DFT results

the Σ25 (430)[001] symmetric tilt grain boundary in diamond-cubic Si by r2SCAN (remark: not checked against measurements) → work of cleaving the perfect crystal on the boundary's planes 3.39 J/m²